Simulation summary

NiGe$_{4}$ (P3$_{1}$21, #152) | DFT (PBEsol) | heat of formation -0.1 eV atom⁻¹
NaCuI$_{6}$ (P$\bar{1}$, #2), at the lattice parameters of NaAuI$_{6}$ | PBEsol+DMFT | largest screened d-shell local moment in the paramagnetic phase 0.002 Bohr magnetons | maximum equal-time d-shell moment 0.340 Bohr magnetons